{"compound": "ZrSSe on Mo0.75W0.25Te2", "method": "r²SCAN+rVV10", "remark": "unreliable, as it has next to no gap", "E_bind [meV/Å^2]": 15.8, "vertical distance between the layers [Å]": 3.65, "potential step due to the interface dipole [eV]": 0.225}
{"compound": "Mg3Hf on an a-HfO2 substrate", "method": "r²SCAN", "remark": "a learned potential made the glass", "Φ_m of the separated electrode [eV]": 3.45}